## Na2CoH2F8 in C2/m, no. 12
r2SCAN+U shifted to the HSE06 gap results
refractive index n for 589 nm light polarised at 27° to the c axis: 1.56
refractive index along the b axis at 589 nm: 1.61
principal refractive index at 589 nm (52° from a): 1.61

## Rb2PoBr6 in I4/m, no. 87
r2SCAN shifted to the HSE06 gap + SOC results
refractive index at 589 nm (E ⊥ c): 2.47
n (E ∥ c, λ = 589 nm): 2.43

## KZnB3O6 in P-1
r2SCAN shifted to the HSE06 gap results
principal refractive index at 589 nm (53° from a): 1.51
589 nm refractive index along an indicatrix axis inclined at 28° to b: 1.59
refractive index n for 589 nm light polarised at 30° to the c axis: 1.61

## YMg3P3 in P63/mmc, no. 194
r2SCAN shifted to the HSE06 gap results
refractive index at 589 nm (E ⊥ c): 3.21
n (E ∥ c, λ = 589 nm): 3.18

## C8H16CuF6N4O4V in P2/c, no. 13
r2SCAN+rVV10 shifted to the HSE06 gap results
refractive index na at 589 nm: 1.59
refractive index along the b axis at 589 nm: 1.65
n (E ∥ c, λ = 589 nm): 1.66

## BiMoO4 in Pnc2, no. 30
r2SCAN+U shifted to the HSE06 gap results
refractive index na at 589 nm: 2.82
refractive index along the b axis at 589 nm: 2.89
n (E ∥ c, λ = 589 nm): 2.44

## CsAu(N3)4 in C2/c, no. 15
r2SCAN shifted to the HSE06 gap results
refractive index n for 589 nm light polarised at 35° to the c axis: 1.52
refractive index along the b axis at 589 nm: 2.38
principal refractive index at 589 nm (32° from a): 2.48

## C10H8O8Zn in C2/c, no. 15
r2SCAN+rVV10 shifted to the HSE06 gap results
refractive index n for 589 nm light polarised at 3° to the c axis: 1.81
n (λ = 589 nm, E nearly ⊥ bc): 1.98
refractive index along the b axis at 589 nm: 2.34